Simulation summary

## Mn3Ga2Al [Cmmm], +1.5% shear strain between [010] and [001]
HSE06 hybrid DFT results
remark: doubtful
energy relative to the unstrained cell: 0.481 meV/atom
shear stress: 0.625 GPa

## Sc2SSe2 [Immm], +1.5% biaxial strain in the (001) plane
GGA-PBEsol results
energy relative to the unstrained cell: 4.590 meV/atom
mean in-plane stress, positive in tension: 2.281 GPa